Simulation summary

bare Ru(0001) surface, reaction Ru(EtCp)(dmpd) → C14H19Ru* + H* (by C-H scission; Ru(EtCp)(dmpd) = (2,4-dimethylpentadienyl)(ethylcyclopentadienyl)ruthenium) at a full inhibitor layer of bis(dimethylamino)dimethylsilane (bound by SiMe2(NMe2)2 → SiC6H17N2* + ½ H2; 1.9 per nm²), 1.57 nm² slab cell, gas phase at 10 Pa by transition-state theory on optB88-vdW//r²SCAN+rVV10 (remark: not checked against measurements; an unconfirmed saddle; the inhibitors move aside, over an unknown barrier; with estimated vibrations) → activation energy for reaction out of the adsorbed state from the Arrhenius equation at 250 °C 0.96 eV, log10 of the forward rate constant from the adsorbed state (s⁻¹) at 250 °C 4.7, log10 of the reverse rate constant in s⁻¹ at 250 °C 6.9, log10 of the reactive sticking probability at 250 °C -6.1
a-SiO2 (4.1 OH/nm²), reaction [C4H9O3P]H* + HfI4 → [C4H9O3P]HfI3* + HI at a full inhibitor layer of butylphosphonic acid (bound by BuPO3H2 + OH* → PC4H10O3* + H2O; 3.4 per nm²), less one molecule per cell,, 1.45 nm² slab cell, gas phase at 10 Pa by transition-state theory on HSE06-D3(BJ)//r²SCAN+rVV10 (remark: not checked against measurements; from a constrained structure, not a true saddle; one patch of a glass that a learned potential made; the products lie above the transition state; the slab has a lower form; with estimated vibrations) → activation energy for reaction out of the adsorbed state from the Arrhenius equation at 250 °C 0.55 eV, log10 of the forward rate constant from the adsorbed state (s⁻¹) at 250 °C 7.8, log10 of the reactive sticking probability at 250 °C 0.0
bare W(110) surface, reaction [C5H4N]* + HfCp2Me2 → Me* + [C5H4N]Hf(C5H5)2Me* (HfCp2Me2 = bis(cyclopentadienyl)dimethylhafnium) at a full inhibitor layer of pyridine (bound by pyridine → C5H4N* + ½ H2; 4.7 per nm²), less one molecule per cell,, 1.48 nm² slab cell, gas phase at 10 Pa by transition-state theory on r²SCAN+rVV10 (remark: not checked against measurements; from a constrained structure, not a true saddle; with estimated vibrations) → activation energy for reaction out of the adsorbed state from the Arrhenius equation at 250 °C 1.60 eV, log10 of the prefactor of the reaction from the adsorbed state in s⁻¹ at 250 °C 10.0, log10 of the forward rate constant from the adsorbed state (s⁻¹) at 250 °C -5.4, log10 of the reverse rate constant in s⁻¹ at 250 °C 1.1, log10 of the forward turnover frequency in s⁻¹ at 250 °C, neglecting the reverse reaction -8.1
bare Cu(111) surface, reaction Ru(tmm)(CO)3 → Ru(CO)3* + tmm* (Ru(tmm)(CO)3 = tricarbonyl(trimethylenemethane)ruthenium) at a full inhibitor layer of butylamine (bound by BuNH2 → C4H10N* + ½ H2; 6.1 per nm²), 1.48 nm² slab cell, gas phase at 10 Pa by transition-state theory on rev-vdW-DF2//r²SCAN+rVV10 (remark: not checked against measurements; a surface atom is drawn up, over an unknown barrier; from a constrained structure, not a true saddle; its electronic state is in doubt; with estimated vibrations) → activation energy for reaction out of the adsorbed state from the Arrhenius equation at 250 °C 3.17 eV, log10 of the forward rate constant from the adsorbed state (s⁻¹) at 250 °C -17.2, log10 of the reactive sticking probability at 250 °C -33.5
amorphous HfO2 with 6.7 OH per nm², reaction O-H* + Hf(NMe2)4 → O-Hf(NMe2)3* + HNMe2 (Hf(NMe2)4 = tetrakis(dimethylamido)hafnium) at a full inhibitor layer of chlorotrimethylsilane (bound by SiMe3Cl + H* → SiC3H9* + HCl; 2.5 per nm²), 1.19 nm² cell, gas at 10 Pa by transition-state theory on rev-vdW-DF2//r²SCAN+rVV10 (remark: not checked against measurements; a surface atom is drawn up, over an unknown barrier; from a constrained structure, not a true saddle; one patch of a glass that a learned potential made; the true top may be higher; with estimated vibrations) → activation energy for reaction out of the adsorbed state from the Arrhenius equation at 250 °C 1.56 eV, log10 of the forward rate constant from the adsorbed state (s⁻¹) at 250 °C -5.2, log10 of the reverse rate constant in s⁻¹ at 250 °C 4.7, log10 of the reactive sticking probability at 250 °C -18.3
bare TiN(100), reaction Mo(NtBu)2(NMe2)2 → Mo(NtBu)2(NMe2)* + NMe2* (Mo(NtBu)2(NMe2)2 = bis(tert-butylimido)bis(dimethylamido)molybdenum), 1.78 nm² cell, gas at 10 Pa by transition-state theory on rev-vdW-DF2//r²SCAN+rVV10 (remark: this method missed its lab check on sticking probabilities) → activation energy for reaction out of the adsorbed state from the Arrhenius equation at 250 °C 1.29 eV, log10 of the forward rate constant from the adsorbed state (s⁻¹) at 250 °C 1.2, log10 of the reverse rate constant in s⁻¹ at 250 °C 0.8, log10 of the forward turnover frequency in s⁻¹ at 250 °C, neglecting the reverse reaction 1.2
amorphous Si3N4 with 4.3 NH2 and 4.3 NH per nm², reaction N-H* + TiI4 → N-TiI3* + HI, 1.16 nm² cell, gas at 10 Pa by transition-state theory on rev-vdW-DF2//r²SCAN+rVV10 (remark: this method missed its lab check on sticking probabilities; its edge-sharing tetrahedra may be unusually reactive; one patch of a glass that a learned potential made; the slab has a lower form) → activation energy for reaction out of the adsorbed state from the Arrhenius equation at 250 °C 0.47 eV, log10 of the forward rate constant from the adsorbed state (s⁻¹) at 250 °C 6.7, log10 of the reactive sticking probability at 250 °C -1.5
Si(100)(2×1) saturated with one NH2/H pair per dimer (all NH2 on one side of the row), reaction N-H* + SiMe3(NMe2) → N-SiMe3* + HNMe2 (SiMe3(NMe2) = (dimethylamino)trimethylsilane), 1.18 nm² slab cell, gas phase at 10 Pa by transition-state theory on rev-vdW-DF2//r²SCAN+rVV10 (remark: this method missed its lab check on sticking probabilities) → activation energy for reaction out of the adsorbed state from the Arrhenius equation at 250 °C 1.18 eV, log10 of the forward rate constant from the adsorbed state (s⁻¹) at 250 °C -0.7, log10 of the reverse rate constant in s⁻¹ at 250 °C -2.4, log10 of the reactive sticking probability at 250 °C -14.3
a-Al2O3 (7.2 OH/nm²), reaction [C6H6N]* + HfCl4 → Cl* + [C6H6N]HfCl3 at a full inhibitor layer of aniline (bound by aniline + OH* → C6H6N* + H2O; 4.5 per nm²), 1.11 nm² slab cell, gas phase at 10 Pa by transition-state theory on HSE06-D3(BJ)//r²SCAN+rVV10 (remark: not checked against measurements; from a constrained structure, not a true saddle; one patch of a glass that a learned potential made; the constraint may raise the top; the slab has a lower form; the true top may be higher; with estimated vibrations) → activation energy for reaction out of the adsorbed state from the Arrhenius equation at 250 °C 2.17 eV, log10 of the forward rate constant from the adsorbed state (s⁻¹) at 250 °C -8.4, log10 of the reactive sticking probability at 250 °C -21.7
bare Mo(110), reaction Hf(NMe2)4 → C8H23HfN4* + H* (by C-H scission; Hf(NMe2)4 = tetrakis(dimethylamido)hafnium) at a full inhibitor layer of pyridine (bound by pyridine → C5H4N* + ½ H2; 4.6 per nm²), less one molecule per cell,, 1.54 nm² cell, gas at 10 Pa by transition-state theory on optB88-vdW//r²SCAN+rVV10 (remark: not checked against measurements; with estimated vibrations) → activation energy for reaction out of the adsorbed state from the Arrhenius equation at 250 °C 0.73 eV, log10 of the forward rate constant from the adsorbed state (s⁻¹) at 250 °C 2.1, log10 of the reverse rate constant in s⁻¹ at 250 °C 7.1, log10 of the reactive sticking probability at 250 °C -10.4
AlN(0001) with 0.75 ML NH2 + 0.25 ML NH3 on the surface Al atoms, reaction NH2* + butanal → N=C4H8* + H2O, 1.00 nm² slab cell, gas phase at 10 Pa by transition-state theory on r²SCAN+rVV10 (remark: this method missed its lab check on sticking probabilities; a higher saddle may lie on the way; a lower path may exist; a lower, reacted state exists; other bonds change too; the polar slab has an unscreened field; with estimated vibrations) → activation energy for reaction out of the adsorbed state from the Arrhenius equation at 250 °C 1.98 eV, log10 of the prefactor of the reaction from the adsorbed state in s⁻¹ at 250 °C 10.7, log10 of the forward rate constant from the adsorbed state (s⁻¹) at 250 °C -8.4, log10 of the reverse rate constant in s⁻¹ at 250 °C -2.8, log10 of the reactive sticking probability at 250 °C -21.0